{"compound": "5L-MoS₂ in the AbA/BaB/AbA/BaB/AbA configuration", "system": "sites lettered from the bottom, anions in capitals", "method": "rev-vdW-DF2", "remark": "not checked against measurements; this method probably binds layers somewhat too strongly", "interlayer binding energy (per interface) [meV/Å²]": 22.77}